DFT results

At the detailed balance with unit sticking on RPBE//rev-vdW-DF2 level, CH3NH2 adsorbed on Ir(111) (remark: the same calculation in rev-vdW-DF2 missed its lab check on binding energies) shows a log10 of the desorption rate constant in s⁻¹ at 200 °C of 10.0, a log10 of the desorption rate constant in s⁻¹ at 300 °C of 11.2 and a log10 of the desorption rate constant in s⁻¹ at 400 °C of 11.9.

According to detailed balance with unit sticking on r2SCAN+rVV10//rev-vdW-DF2, RuCp2 adsorbed on Ru(10-15) (remark: the same calculation in rev-vdW-DF2 missed its lab check on binding energies; some starts fell apart, so it may be short-lived) has a log10 of the desorption rate constant in s⁻¹ at 200 °C of -25.1, a log10 of the desorption rate constant in s⁻¹ at 300 °C of -17.8 and a log10 of the desorption rate constant in s⁻¹ at 400 °C of -12.8.

At the detailed balance with unit sticking on optB88-vdW//rev-vdW-DF2 level, CH₃C(O)CHCCH₂ on the Al/Ir-terminated (110) surface of IrAl (remark: the same calculation in rev-vdW-DF2 missed its lab check on binding energies) shows a log10 of the desorption rate constant in s⁻¹ at 200 °C of -8.8, a log10 of the desorption rate constant in s⁻¹ at 300 °C of -3.9 and a log10 of the desorption rate constant in s⁻¹ at 400 °C of -0.4.

At the detailed balance with unit sticking on rev-vdW-DF2 level, AlH2Cl adsorbed on Al-terminated θ-CuAl2(001) (remark: this method missed its lab check on binding energies) shows a log10 of the desorption rate constant in s⁻¹ at 200 °C of -1.1, a log10 of the desorption rate constant in s⁻¹ at 300 °C of 2.0 and a log10 of the desorption rate constant in s⁻¹ at 400 °C of 4.1.

At the detailed balance with unit sticking on optB88-vdW//rev-vdW-DF2 level, SiCl₂ adsorbate on TaSi₂(10-12), Si-terminated (remark: the same calculation in rev-vdW-DF2 missed its lab check on binding energies) shows a log10 of the desorption rate constant in s⁻¹ at 200 °C of -3.4, a log10 of the desorption rate constant in s⁻¹ at 300 °C of 0.0 and a log10 of the desorption rate constant in s⁻¹ at 400 °C of 2.4.

According to detailed balance with unit sticking on rev-vdW-DF2, MoOBr2 adsorbed on Si-terminated Mo5Si3(110) (remark: this method missed its lab check on binding energies) has a log10 of the desorption rate constant in s⁻¹ at 200 °C of -25.8, a log10 of the desorption rate constant in s⁻¹ at 300 °C of -17.9 and a log10 of the desorption rate constant in s⁻¹ at 400 °C of -12.3.

According to detailed balance with unit sticking on RPBE//rev-vdW-DF2, cyclo[C(CHCH₃)CHCHCHCH]* on Al/Co-terminated CoAl(110) (remark: the same calculation in rev-vdW-DF2 missed its lab check on binding energies) has a log10 of the desorption rate constant in s⁻¹ at 200 °C of 10.6, a log10 of the desorption rate constant in s⁻¹ at 300 °C of 11.9 and a log10 of the desorption rate constant in s⁻¹ at 400 °C of 12.9.

According to detailed balance with unit sticking on RPBE//rev-vdW-DF2, SiH₃N(CH₃)₂ adsorbed on the W(110) surface (remark: the same calculation in rev-vdW-DF2 missed its lab check on binding energies) has a log10 of the desorption rate constant in s⁻¹ at 200 °C of -2.4, a log10 of the desorption rate constant in s⁻¹ at 300 °C of 1.4 and a log10 of the desorption rate constant in s⁻¹ at 400 °C of 3.9.

According to detailed balance with unit sticking on r2SCAN+rVV10//rev-vdW-DF2, CH₃N(CH₃)CH₂C(CH₃)O adsorbate on NiSi₂(111), Si-terminated (remark: the same calculation in rev-vdW-DF2 missed its lab check on binding energies) has a log10 of the desorption rate constant in s⁻¹ at 200 °C of -0.7, a log10 of the desorption rate constant in s⁻¹ at 300 °C of 3.0 and a log10 of the desorption rate constant in s⁻¹ at 400 °C of 5.6.

At the detailed balance with unit sticking on rev-vdW-DF2 level, the Si-terminated MoSi₂(10-11) slab (hexagonal bulk structure) with SiI₄ adsorbed (remark: this method missed its lab check on binding energies) shows a log10 of the desorption rate constant in s⁻¹ at 200 °C of 9.8, a log10 of the desorption rate constant in s⁻¹ at 300 °C of 11.0 and a log10 of the desorption rate constant in s⁻¹ at 400 °C of 11.8.

At the detailed balance with unit sticking on r2SCAN+rVV10//rev-vdW-DF2 level, CH₂CCH₂ adspecies on the Si-terminated (011) surface of IrSi (cell axes b < a < c) (remark: the same calculation in rev-vdW-DF2 missed its lab check on binding energies) shows a log10 of the desorption rate constant in s⁻¹ at 200 °C of -5.7, a log10 of the desorption rate constant in s⁻¹ at 300 °C of -1.5 and a log10 of the desorption rate constant in s⁻¹ at 400 °C of 1.4.

At the detailed balance with unit sticking on r2SCAN+rVV10//rev-vdW-DF2 level, AlF adsorbed on the Mo(110) surface (remark: the same calculation in rev-vdW-DF2 missed its lab check on binding energies) shows a log10 of the desorption rate constant in s⁻¹ at 200 °C of -16.0, a log10 of the desorption rate constant in s⁻¹ at 300 °C of -10.6 and a log10 of the desorption rate constant in s⁻¹ at 400 °C of -6.8.

According to detailed balance with unit sticking on optB88-vdW//rev-vdW-DF2, HCl on the Al/Ni-terminated (110) surface of NiAl (remark: the same calculation in rev-vdW-DF2 missed its lab check on binding energies) has a log10 of the desorption rate constant in s⁻¹ at 200 °C of 11.2, a log10 of the desorption rate constant in s⁻¹ at 300 °C of 11.6 and a log10 of the desorption rate constant in s⁻¹ at 400 °C of 11.9.

According to detailed balance with unit sticking on RPBE//rev-vdW-DF2, CH₂CNH adsorbed on δ-Ni₂Si(100) (b < a < c setting) with Ni termination (remark: the same calculation in rev-vdW-DF2 missed its lab check on binding energies) has a log10 of the desorption rate constant in s⁻¹ at 200 °C of 5.8, a log10 of the desorption rate constant in s⁻¹ at 300 °C of 7.9 and a log10 of the desorption rate constant in s⁻¹ at 400 °C of 9.3.

At the detailed balance with unit sticking on optB88-vdW//rev-vdW-DF2 level, CH3OH adsorbed on Ru/Si-terminated CsCl-type RuSi(110) (remark: the same calculation in rev-vdW-DF2 missed its lab check on binding energies) shows a log10 of the desorption rate constant in s⁻¹ at 200 °C of 10.3, a log10 of the desorption rate constant in s⁻¹ at 300 °C of 11.3 and a log10 of the desorption rate constant in s⁻¹ at 400 °C of 11.9.

At the detailed balance with unit sticking on rev-vdW-DF2 level, Rh(CH2CHCH2)(CO)2 adsorbed on Si-terminated MnP-type RhSi(011) (axes b < a < c) (remark: this method missed its lab check on binding energies) shows a log10 of the desorption rate constant in s⁻¹ at 200 °C of -9.9, a log10 of the desorption rate constant in s⁻¹ at 300 °C of -4.8 and a log10 of the desorption rate constant in s⁻¹ at 400 °C of -1.2.